tetragonal Ag8Ni [I4/mmm] by PBEsol -> lowest q = 0 optical phonon frequency ν_opt (minus sign if imaginary) 89.47 cm⁻¹
hexagonal As2CuHf6 [P-62m] by PBEsol -> lowest q = 0 optical phonon frequency ν_opt (minus sign if imaginary) 96.87 cm⁻¹
monoclinic In4N5Sc [Cm] by PET-OMAD-S (machine-learned potential) -> lowest q = 0 optical phonon frequency ν_opt (minus sign if imaginary) 89.85 cm⁻¹
orthorhombic N4VW3 [Imm2] by PBEsol -> lowest q = 0 optical phonon frequency ν_opt (minus sign if imaginary) 131.5 cm⁻¹
tetragonal PtRhRu2 [P4mm] by PET-MAD-S 1.6 (machine-learned potential) -> lowest q = 0 optical phonon frequency ν_opt (minus sign if imaginary) 103.8 cm⁻¹
orthorhombic C2KNa [Pnma] by PBEsol -> lowest q = 0 optical phonon frequency ν_opt (minus sign if imaginary) 78.47 cm⁻¹
orthorhombic Au8CuIn2 [Immm] by PBEsol -> lowest q = 0 optical phonon frequency ν_opt (minus sign if imaginary) 36.37 cm⁻¹
monoclinic Cd3Se3TeZn [Cm] by PBEsol -> lowest q = 0 optical phonon frequency ν_opt (minus sign if imaginary) 28.63 cm⁻¹
IrPtGe4 [I41/amd] by PBEsol -> lowest q = 0 optical phonon frequency ν_opt (minus sign if imaginary) 88.99 cm⁻¹
tetragonal CNO2Sc4 [I4/mmm] by PBEsol -> lowest q = 0 optical phonon frequency ν_opt (minus sign if imaginary) 259.8 cm⁻¹
trigonal C2CsPtRb [P3m1] by MACE-MPA-0 (machine-learned potential) -> lowest q = 0 optical phonon frequency ν_opt (minus sign if imaginary) 31.05 cm⁻¹
hexagonal GeN2SiV4 [P-6m2] by PBEsol -> lowest q = 0 optical phonon frequency ν_opt (minus sign if imaginary) 110.2 cm⁻¹
Y4PdCu2Zn [R-3m] by PBEsol -> lowest q = 0 optical phonon frequency ν_opt (minus sign if imaginary) 61.59 cm⁻¹
Ti2ZnAl3 [P63/mmc] by PET-OMAD-S (machine-learned potential) -> lowest q = 0 optical phonon frequency ν_opt (minus sign if imaginary) 76.91 cm⁻¹
monoclinic Ag5Br2F3 [C2/m] by r2SCAN -> lowest q = 0 optical phonon frequency ν_opt (minus sign if imaginary) 24.47 cm⁻¹
hexagonal CHfNbSn [P63mc] by PBEsol -> lowest q = 0 optical phonon frequency ν_opt (minus sign if imaginary) 61.37 cm⁻¹
tetragonal Ag3Hf [P4/nmm] by PBEsol -> lowest q = 0 optical phonon frequency ν_opt (minus sign if imaginary) 55.46 cm⁻¹
La3Co2Ga3 [C2/m] by PBEsol -> lowest q = 0 optical phonon frequency ν_opt (minus sign if imaginary) 13.83 cm⁻¹
RuCo2PtAl4 [R-3m] by PBEsol -> lowest q = 0 optical phonon frequency ν_opt (minus sign if imaginary) 114.7 cm⁻¹
tetragonal BaScSn [P4/nmm] by PBEsol -> lowest q = 0 optical phonon frequency ν_opt (minus sign if imaginary) 68.94 cm⁻¹
monoclinic vanadium tetraphosphide (VP4) [C2/m] by MACE-MPA-0 (machine-learned potential) -> lowest q = 0 optical phonon frequency ν_opt (minus sign if imaginary) 177.9 cm⁻¹
tetragonal Ag3Cu [P4/nmm] by PBEsol -> lowest q = 0 optical phonon frequency ν_opt (minus sign if imaginary) 48.41 cm⁻¹
Tl2MnSiSe4 [I-42m] by PBEsol (remark: not the ground state) -> lowest q = 0 optical phonon frequency ν_opt (minus sign if imaginary) 17.73 cm⁻¹
Sc3HfCu2 [P4mm] by SevenNet-l3i5 (machine-learned potential) -> lowest q = 0 optical phonon frequency ν_opt (minus sign if imaginary) 59.99 cm⁻¹
tetragonal Au2Mg3Zn [P4/mmm] by PBEsol -> lowest q = 0 optical phonon frequency ν_opt (minus sign if imaginary) 60.79 cm⁻¹
trigonal LaO6PbSb [P312] by PBEsol -> lowest q = 0 optical phonon frequency ν_opt (minus sign if imaginary) 88.29 cm⁻¹
rhombohedral Al2MgPt4Y [R-3m] by PBEsol -> lowest q = 0 optical phonon frequency ν_opt (minus sign if imaginary) 65.33 cm⁻¹
triclinic Mo3Nb3W2 [P-1] by PET-OMAD-S (machine-learned potential) -> lowest q = 0 optical phonon frequency ν_opt (minus sign if imaginary) 93.23 cm⁻¹
rhombohedral Al2As5B2Ga [R3m] by PET-OMat-S+D3(BJ) (machine-learned potential) -> lowest q = 0 optical phonon frequency ν_opt (minus sign if imaginary) 48.44 cm⁻¹
rhombohedral Ag4AlCu3 [R3m] by SevenNet-0 (machine-learned potential) -> lowest q = 0 optical phonon frequency ν_opt (minus sign if imaginary) 25.66 cm⁻¹
tetragonal Rh3Ti2Y [P4/mmm] by MACE-MPA-0 (machine-learned potential) -> lowest q = 0 optical phonon frequency ν_opt (minus sign if imaginary) 60.93 cm⁻¹
cubic Br6Cs2Ta [Fm-3m] by PBEsol -> lowest q = 0 optical phonon frequency ν_opt (minus sign if imaginary) 39.45 cm⁻¹